formula; system; theory; remark; result
(2×1)-reconstructed Si(100) carrying one H on every dimer atom; "etch step (*Si)2SiF2 + HF(g) + HF(g) → (*Si)SiF3 + *SiH + HF(g) (HF breaking the Si-Si back bond, with a second HF as the proton's relay; once the site has reacted with 1 HF), 1.18 nm² cell"; RPBE//r2SCAN+rVV10; "not checked against measurements; other bonds change too"; "reaction energy (from the separated reactants to the separated products) -0.73 eV; reaction energy (from the separated reactants to the adsorbed products, before desorption) -0.74 eV; desorption energy of the gaseous product 0.00 eV"
a-Si3N4 with 4.3 NH2/nm² and 4.3 NH/nm²; reaction N-H* + Si2H6 → N-SiH2(SiH3)* + H2, 1.16 nm² cell, gas at 10 Pa; transition-state theory on optB88-vdW//r2SCAN+rVV10; "not checked against measurements; its edge-sharing tetrahedra may be unusually reactive; one patch of a glass that a learned potential made; the slab has a lower form"; log10 of the rate constant of desorption of the gaseous product in s⁻¹ (250 °C) 12.8